Calculated properties

| Formula | Space group | Theory | States at the Fermi level [per eV per atom] |
|---|---|---|---|
| strontium calcium gallium nitride SrCaGa₂N₂ | P4mm | r²SCAN | 0.16 |
| intermetallic Y₄Sc₃ | C2/m | r²SCAN | 1.21 |
| tantalum nickel germanide Ta₂Ni₃Ge | P6₃/mmc | r²SCAN | 0.51 |
| Ti6NbAl5 | Cmmm | r²SCAN | 0.78 |
| intermetallic BaAu₄Al | C2/m | r²SCAN | 0.30 |
| intermetallic HfCoPtZn | F4̄3m | r²SCAN | 0.28 |
| hafnium copper germanide Hf₃Cu₄Ge₂ | P6̄2m | r²SCAN | 0.32 |
| platinum titanium nitride PtTi₆N₄ | Cmcm | r²SCAN | 0.45 |
| titanium zinc germanide Ti₂ZnGe₃ | Amm2 | r²SCAN | 0.47 |
| intermetallic Fe₄Co | I4/m | r²SCAN | 0.46 |
| intermetallic ScNi₂Sn | P6₃/mmc | r²SCAN | 0.33 |
| rubidium copper gold bromide Rb₂Cu₂AuBr₆ | C2/m | r2SCAN+rVV10 | 0.22 |
| intermetallic Sc₃Rh₄Ga | R3̄m | r²SCAN | 0.17 |
| gallium titanium telluride GaTi₄Te₈ | F4̄3m | r2SCAN+rVV10 | 0.14 |
| As₄Ni₂Pd₂Ti₂Zr | Pm | r²SCAN | 0.18 |
| nickel palladium germanide NiPdGe | P6̄2m | r²SCAN | 0.26 |
| C₂InTeTi₄ | P6̄m2 | r²SCAN | 0.29 |
| PtAu5 | C2/m | r²SCAN | 0.31 |
| Nb2VB4 | Immm | r²SCAN | 0.37 |
| intermetallic Ba₂AgAu₄In₃ | P4̄m2 | r²SCAN | 0.50 |
| gadolinium tin hydride Gd₂SnH₂ | I4/mmm | r²SCAN | 0.088 |
| cerium iridium boride CeIr₂B₂ | Fddd | r²SCAN | 0.53 |
| hafnium tantalum antimonide HfTa₂Sb | Cmcm | r²SCAN | 0.47 |
| BaFeO3 | P63/mmc | r2SCAN+U | 0.078 |
| intermetallic Ba₂Ag₅Al₅ | Amm2 | r²SCAN | 0.35 |
| intermetallic LaMgSn₆ | P4/mmm | r²SCAN | 0.49 |
| SeTe₃Y₄ | R3̄m | r2SCAN+rVV10 | 0.42 |
| intermetallic La₂Co₂Al | C2/c | r²SCAN | 0.69 |
| intermetallic ZrTi₂Cu | P4/mmm | r²SCAN | 0.85 |
| HfZrIrCu | F-43m | r²SCAN | 0.71 |
| intermetallic Sr₃Ca₂Mg | Cmmm | r²SCAN | 1.20 |
| intermetallic Sr₈SnBi₅ | I4̄ | r2SCAN+rVV10 | 0.12 |